Simulation summary

According to HSE06 on r2SCAN geometries, an O atom (neighbours Ga at 1.87 Å (which has 4 O), Ga at 1.93 Å (4 O), Ga at 2.01 Å (4 O); 1.69 Å from the defect) at an O vacancy (charge +2; the missing O was bonded to 3 Ga; nearest metals Ga at 1.7 Å, Ga at 2.1 Å, Ga at 2.2 Å, Ga at 2.4 Å and Ga at 3.2 Å) in amorphous In-Ga oxide (In:Ga = 1:5) (remark: such values missed their lab check; a learned potential made the glass) has an electric quadrupole coupling constant C_Q of the O-17 nucleus of 6.14 MHz and an asymmetry ηQ of the quadrupole coupling tensor of 0.23. According to r2SCAN+rVV10//rev-vdW-DF2, the reaction Ni(PF3)* → Ni* + PF3* on Si-terminated NiSi2(111) (remark: the same calculation in rev-vdW-DF2 missed its lab check) has an energy barrier for the surface reaction from the adsorbed initial state of 1.42 eV. At the r2SCAN+rVV10//rev-vdW-DF2 level, scission of SiCl₂I* into SiClI* and Cl* on the (011) face of IrSi terminated by Si (axes b < a < c) (remark: the same calculation in rev-vdW-DF2 missed its lab check) shows an energy barrier for the surface reaction from the adsorbed initial state of 0.07 eV. At the ωB97M-V//r2SCAN+rVV10 level, the reaction Si3H8(g) + H* → SiH3* + Si2H6(g) (exchange with a surface group; the molecule's Si atom gives one of its own H atoms to the leaving group, and takes the surface's) at a surface Ge atom on H-covered Ge(001)-2×1 (2.56 nm² cell) (remark: not checked against measurements) shows an adsorption energy before reaction, E(adsorbed) − E(separated) of -0.61 eV, a reaction energy ΔE, separated reactants → separated products of -0.41 eV, a reaction energy from separated reactants to adsorbed products, before desorption of -0.76 eV and an energy cost of desorbing the gaseous product from the surface of 0.35 eV. According to DD-RSH-CAM, In-site P (P(In)) in InAl₇N₈ (Cm, No. 8) (alloy with ordered site occupancies) has a nearest-neighbour P–N distance, charge state +2 of 1.68 Å, a Δr(P) from the lattice site, q = +2 of 0.03 Å, a nearest-neighbour P–N distance, charge state 0 of 1.75 Å and a Δr(P) from the lattice site, q = 0 of 0.12 Å. According to transition-state theory on RPBE with PBEsol's prefactor, a single Ru adatom on Cr-substituted Ta(110) (Cr in 1/4 of the top layer) (remark: not checked against measurements; the added element's arrangement is assumed) has a Γ_hop per path in the easiest direction at 25 °C of 3.1e-06 s⁻¹, a Γ_hop per path in the easiest direction at 100 °C of 0.012 s⁻¹, a Γ_hop per path in the easiest direction at 250 °C of 140 s⁻¹ and a Γ_hop per path in the easiest direction at 400 °C of 26000 s⁻¹. According to r2SCAN+rVV10, FE KNbO₃ (tetragonal, P4mm, (001) orientation) contacted on both sides by TiN(001) electrodes shorted together (17 cation planes thick, ending in KO, rock-salt TiN strained to fit the film, abrupt single-domain model) (remark: not checked against measurements) has a lower principal epitaxial strain of the electrode on the film (tensile positive) of -6.0 % and a maximum principal strain of the electrode matched to the film (tensile positive) of -6.0 %. According to harmonic transition-state theory on r2SCAN+rVV10//rev-vdW-DF2, the reaction CH2OH* → HCHO* + H* on Si-terminated tetragonal WSi2(112) (remark: the same calculation in rev-vdW-DF2 missed its lab check on barriers) has a log10 of the rate constant of the forward reaction in s⁻¹ at 200 °C of 4.9, a log10 of the rate constant of the forward reaction in s⁻¹ at 300 °C of 6.1, a log10 of the rate constant of the forward reaction in s⁻¹ at 400 °C of 7.0 and a log10 kb (s⁻¹ per site, unit coverages) at 300 °C of -0.5.